Computed values

With DD-r²SCAN, we obtain for a P vacancy in zinc blende GaP (F-43m, #216) (N↑ − N↓ equivalent to 1 μB at q = 0 and 0 μB at q = -1) (remark: one charge is never the lowest (negative U)) a ΔQ in the one-dimensional configuration coordinate diagram (0/-1) of 8.81 amu^½ Å and a maximum ionic displacement between the 0 and -1 charge states of 0.79 angstrom.